Simulation summary

Within r2SCAN, D022 titanium trialuminide is found to have a density of states within about 0.2 eV of the Fermi level of 0.403 states/eV per atom and a mean Fermi velocity of 5.013 10⁵ m/s.